Calculated properties

compound, symmetry, system, functional, remark, result
hexagonal Co (cobalt), No. 194, fully relaxed (0001)[11̄00] shear deformation, PBEsol, -, minimum eigenvalue of the acoustic tensor at 8.8% shear strain 30.6 GPa
cubic PtAl₂ (platinum dialuminide), No. 225, "fluorite structure, [100] tension at a constant hydrostatic pressure of 8 GPa, other stress components relaxed, stress and strain relative to the hydrostatic state", r2SCAN, past the first instability in r2SCAN, minimum eigenvalue of the acoustic tensor at 10% tensile strain -21.2 GPa; minimum eigenvalue of the acoustic tensor at 12.5% tensile strain -35.7 GPa; minimum eigenvalue of the acoustic tensor at 20% tensile strain -55.5 GPa; minimum eigenvalue of the acoustic tensor at 32.5% tensile strain -101.4 GPa; minimum eigenvalue of the acoustic tensor at 50% tensile strain -33.8 GPa
SiC, P63mc, "wurtzite structure, in shear on (0001) along [1-100], other stresses relaxed", r2SCAN, -, minimum eigenvalue of the acoustic tensor at 28% shear strain 55.6 GPa